Calculations on F on O's site next to N on O's site in monoclinic ZrO2 (P21/c) (charge +1, spin 1/2, on the O site with 3 Zr at a mean 2.09 Å and the O site with 3 Zr at a mean 2.09 Å, about C1 symmetry, nucleus: Zr with 6 O at 2.06 to 2.30 Å and 1 N at 2.15 Å, 2.15 Å from the atom with the most spin) with DD-PBE0 on HSE06 geometries (remark: this charge is never the stable one; the isotropic part lacks core polarization) yield an axial hyperfine parameter b of ⁹¹Zr (defined by A∥ = a + 2b) of -1.79 MHz.